DFT results

Ti3Pt (space group Pm-3n), Bi substituting for Ti, 1 in 24 by r2SCAN+SOC -> density of states within about 0.4 eV of the Fermi level 1.076 states/eV per atom
Ca<sub>2</sub>RuNiGe<sub>2</sub> (space group P-4m2), neutral Ge on the Ru site, 24-atom supercell by PBEsol -> density of states within about 0.4 eV of the Fermi level 0.575 states/eV per atom
1T-VSe2 (space group P-3m1) by HSEsol -> largest spin moment on one atom 1.366 μB
Nb<sub>8</sub>Ni(110) surface (space group I4/mmm), slab thickness = 6.8 Å by PBEsol -> density of states within about 0.2 eV of the Fermi level 1.161 states/eV per atom
ZrMo<sub>2</sub>VS<sub>8</sub> (space group Imm2), W substitutional on Mo, sublattice concentration 1/4 by PET-OMat-S (machine-learned potential) (remark: doubtful: it includes the strain energy of another functional's geometry) -> substitution energy 0.19 eV
RbHgSbSe<sub>3</sub>(001) surface (space group P2<sub>1</sub>/c), slab thickness = 12.6 Å by PBEsol+D3 -> ionization potential 3.93 eV
Cs<sub>2</sub>AuMnBr<sub>6</sub> (space group I4/mmm), neutral native Au interstitial, 30-atom supercell by r2SCAN+rVV10 -> net spin moment of the cell 13 μB, largest spin moment on one atom 4.320 μB
CdHgTe<sub>2</sub>(110) surface (space group I-42d), slab thickness = 6.9 Å by MACE-MPA-0 (machine-learned potential) -> surface energy 0.14 J/m²